{"formula": "Ca2Zn7In", "sg": "P-4m2", "xc": "PET-MAD-S 1.6 (machine-learned potential)", "energy of formation [eV per atom]": -0.29}
{"formula": "Ba2PdCuAl6", "sg": "R-3m", "case": "Sr substituting for Ba, 1 in 8", "xc": "r2SCAN", "lattice constant a [Å]": 6.624, "lattice constant c [Å]": 17.85, "mean distance from the doped site to its 22 nearest neighbours [Å]": 3.802, "change in volume per atom [%]": -0.683}
{"formula": "Ni4Pt3PdFe6", "sg": "P1, #1", "xc": "EAM (force field)", "shear modulus (Hill average) [GPa]": 43.89, "Young's modulus (Hill average) [GPa]": 121.5, "highest zone-centre vibration of the computed cell [cm⁻¹]": 272.0, "energy of mixing from Fe3Pt2Ni2 and Fe3Pd2Ni2 in the C2/m structure [meV/atom]": 9.365, "Poisson's ratio (Hill average)": 0.385, "longitudinal speed of sound in a polycrystal [km/s]": 4.322}
{"formula": "OsOCl2", "sg": "Immm, #71", "case": "sheet, 1L", "xc": "HSE06+D3(BJ)", "remark": "doubtful", "work function [eV]": 5.33}
{"formula": "Yb6O6SeS2", "sg": "P-31m, #162", "xc": "PBEsol", "bulk modulus [GPa]": 137}
{"formula": "MgCd2Zn2S5", "sg": "Cm", "case": "(010) surface, 7.9 Å film", "xc": "r2SCAN", "ionization potential [eV]": 6.39}
{"formula": "Au6La5Sr", "sg": "C2/m, #12", "case": "Au-site Pt (next to 6 Au, 6 La and 2 Sr), substituted fraction x = 1/18", "xc": "r2SCAN", "substitution energy [eV]": -0.55}
{"formula": "Mg3VRh4", "sg": "R-3m", "case": "(10-10) surface, 6.2 Å film", "xc": "rev-vdW-DF2", "work function [eV]": 4.09}
{"formula": "Mo2STe3", "case": "Te-site Bi (site 2 of 3) in a sheet, substituted fraction x = 1/18", "xc": "SOGGA", "remark": "doubtful", "work function [eV]": 5.09}
{"formula": "TiNi2Al5", "case": "(100) film, about 8 Å thick (on the ordered crystal's own axes), with Ru for the outermost Al", "xc": "HSE06", "density of states within about 0.2 eV of the Fermi level [states/eV per atom]": 0.506}
{"formula": "KGa", "sg": "Pnma", "xc": "PBEsol", "density of states within about 0.4 eV of the Fermi level [states/eV per atom]": 0.345}
{"formula": "Ca3Al3Si2SbO14", "sg": "P321", "case": "F substituting for O (next to 1 Al and 1 Si), 1 in 42", "xc": "HSE06", "calculated widest gap near the Fermi level [eV]": 3.496, "calculated gap between filled and empty levels [eV]": 1.491, "net spin moment of the cell [μB]": 1, "largest spin moment on one atom [μB]": 0.174}